Simulation summary

ωB97X-D3(BJ) predicts that the gas-phase ligand exchange Cu(acac)2 + AlI3 → Cu(acac)I + Al(acac)I2 (acac: acetylacetonate) has a Cu-I distance (new bond in the first product) of 2.40 Å, a Cu-I Mayer bond order (new bond in the first product) of 1.16, a Hirshfeld charge on the Cu in the first product of 0.54 e, a Al-O distance (new bond in the second product) of 1.80 Å, a Al-O Mayer bond order (new bond in the second product) of 1.59 and a Hirshfeld charge on the Al in the second product of 0.38 e.
transition-state theory on r2SCAN+rVV10 predicts that the reaction Si-N + HBr → Si-Br + H-N of one molecule with one Si-N bond in a-Hf₂Si₂O₅N₂ (at one 1.75 Å bond picked for a low transition state and as typical, with the attacked Si bonded to 2 O and 2 N, and the leaving N to 3 Si at angles of 110° and 120° to the bond) (remark: not checked against measurements; a learned potential made the glass; other bonds change too; includes the molecule's move from another atom, where it may react more easily; the attacked bond doesn't fully break; a higher saddle may lie on the way; no tunnelling or back reaction) has a log10 of the prefactor in s⁻¹ (including the zero-point term, 25 °C) of 14.0, a log10 of the prefactor in s⁻¹ (including the zero-point term, 400 °C) of 13.3 and a log10 of the prefactor in s⁻¹ (including the zero-point term, 900 °C) of 13.1.
BEEF-vdW on rev-vdW-DF2 geometries predicts that an ordered monolayer of the thiol C18H38S (R-SH → RS* + ½ H2, R = octadecyl) on bare Nb(110) (4.34 molecules per nm², 1 per cell) (remark: not checked against measurements) has a reaction energy per molecule (from the uncoated surface and the gas, negative if favourable) of -3.73 eV and a work function of the uncoated surface of 4.68 eV.
ωB97M-V/SMD//B3LYP-D4 with 12 explicit outer waters and a learned potential's vibrations gives the aqueous conversion of [Hf(C4H4O5)(H2O)5]²⁺ (dodecahedral, singlet, ligand bound by 1 alcohol O and 2 carboxyl O, protonated at carboxyl O) to [Hf(C4H4O5)(H2O)6]²⁺ (square antiprismatic, singlet, ligand bound by 1 alcohol O and 1 carboxyl O, protonated at carboxyl O) (balanced by liquid water; ligand, in any protonation state: L-malate) (remark: not checked against measurements; unsure by about 10 kJ/mol) a standard Gibbs energy change at 25 °C of 4.0 kJ/mol.
DD-PBE0 on HSE06 geometries predicts that C on Ge's site next to N on Ge's site in diamond-cubic Ge in Fd-3m (at the measured lattice, charge 0, spin 1/2, about C3v symmetry, nucleus: Ge with 1 C at 1.99 Å and 3 Ge at 2.47 to 2.50 Å, 1.99 Å from the atom with the most spin, mean of 3 alike) has a net spin on the atom (in its Voronoi cell) of -0.001 electrons.
r2SCAN on HSE06 geometries predicts that rhodium at an interstitial site in beta-silicon nitride (charge +1, spin 1, about S6 symmetry, nucleus: Rh with 6 N at 2.46 Å and 6 Si at 2.81 Å, part of the defect and with the most spin) has a net spin on the atom (in its Voronoi cell) of 1.599 electrons.
DD-r2SCAN gives a silicon antisite on the carbon site neighboring a vanadium substitutional on silicon in 4H-silicon carbide in P6₃mc, #186 (in its lowest form at each charge) (remark: not checked against measurements) a lowest principal value of the elastic dipole (positive if it expands the crystal) (charge -1, Fermi level at the valence band top) of 20.8 eV, a middle principal value of the elastic dipole (positive if it expands the crystal) (charge -1, Fermi level at the valence band top) of 30.5 eV and a highest principal value of the elastic dipole (positive if it expands the crystal) (charge -1, Fermi level at the valence band top) of 30.5 eV.
DFT (PBEsol) gives TiO₂:Ga,P (rutile, 1 Ga_Ti + 1 P_Ti in 16 f.u.) (lowest arrangement found, stress-free, space group P1, the ideal rutile cell's axes a ≤ b) (remark: not checked against measurements; the rutile cell can't hold a distortion that may lower it; undoped rutile TiO2 comes out much too soft; includes local shifts around the defects) a mean polar displacement of Ti along a of 0.021 Å, a mean polar displacement of Ti along b of 0.004 Å and a mean polar displacement of Ti along c of 0.016 Å.
DD-PBE0 gives interstitial O in amorphous In-Ga-Zn oxide (In:Ga:Zn = 5:1:3) (at a site where it rests at charge 0 as a peroxide ion, with O bonded to Zn at 2.03 Å, In at 2.18 Å, In at 2.65 Å, and O bonded to In at 2.10 Å, In at 2.16 Å, Fermi level at the conduction band minimum, against ½O2) (remark: a learned potential made the glass; not checked against measurements, and a related check on crystals missed; a single hole may be bound too weakly; one site in one model) a formation energy (charge -1) of 0.28 eV.
r2SCAN on r2SCAN+rVV10 geometries predicts that a Pca2_1 HfO₂ (010) slab in vacuum (6 cation layers) (polar axis c, 2×1 cell, bare, doped with 2 Al for Hf and 1 O vacancy per 53 Å² cell, dopants in the outermost cation layer at the face with the higher vacuum level before doping) (remark: the same calculation in r2SCAN+rVV10 missed its lab check; the doped film is only metastable with the dopants in the middle) has a segregation energy from the film's middle (negative if favorable) of -0.490 eV per Al.
RPBE predicts that a near-interface dangling-bond defect on a Si atom bonded to two other Si atoms and one O, in Al-doped HfO₂/SiO₂ on (001) silicon (0.4 Å into the Si from interface 4, the lower (001) face of Si against SiO2, total charge 0, reaction: Si• + H2 → Si-H + H) (remark: one path at one site in one model; the released atom ends up bonded, not free; an end point may not be fully relaxed; more than one step, with one saddle converged; the same calculation in HSE06 missed its lab check) has an energy of the transition state relative to the neutral dangling bond alone and H2 in the gas of 1.32 eV.
TASK gives Si substituting for C close to the interface between SiO₂ and 4H-SiC(1-100) (2.1 Å into the 4H-SiC from interface 2, at a site bonded to 4 Si) (remark: one site in one model; includes a wider rearrangement of the stack; its depth differs with its charge; the same calculation in HSE06 missed its lab check) a transition level above valence band of 4H-SiC (+2/0) of 0.18 eV.
DFT (r2SCAN) gives an antimony substitutional on lanthanum in hexagonal lanthanum oxide (net spin 1 μB at charge -1 and 0 μB at charge -2, in a metastable form at charge -1) (remark: one charge is never the lowest (negative U)) a mass-weighted displacement ΔQ between the charge states (-1/-2) of 6.69 amu^½ Å and a largest displacement of an atom between the charge states (-1/-2) of 1.01 Å.
hybrid DFT (HSE06) gives a gallium substitutional on zirconium neighboring a niobium substitutional on zirconium in monoclinic zirconia (charge +1, spin 1/2, about C1 symmetry, nucleus: Nb with 7 O at 1.93 to 2.31 Å, part of the defect, 4.1 Å from the atom with the most spin) (remark: not checked against measurements; a lower, rearranged state exists) a quadrupole coupling eQVzz/h of ⁹³Nb of -88.4 MHz and a field-gradient asymmetry η of 0.66.
DFT (r2SCAN) gives O substituting for As near the interface of Al₂O₃ with As-terminated In₀.₅Ga₀.₅As(001) (7.3 Å into the In0.5Ga0.5As from interface 1, the upper As-terminated (001) face of In0.5Ga0.5As against Al2O3, at a site bonded to 2 Ga + 2 In, Fermi level at the VBM of In0.5Ga0.5As, against O2 molecules and grey As) (remark: one site in one model; not checked against measurements) a formation energy (charge +1) of -0.93 eV, a formation energy (charge 0) of -0.37 eV and a formation energy (charge -1) of -0.17 eV.
PBEsol on HSE06 geometries predicts that a substitutional rhenium dopant in cubic diamond (carbon) (charge +1, spin 1, about Td symmetry, nucleus: C with 3 C at 1.51 Å and 1 Re at 1.85 Å, 1.85 Å from the atom with the most spin, mean of 4 alike) has an isotropic ¹³C hyperfine coupling a of -10.6 MHz, an axial ¹³C hyperfine coupling b (A∥ = a + 2b) of -0.01 MHz and a net spin on the atom (in its Voronoi cell) of 0.042 electrons.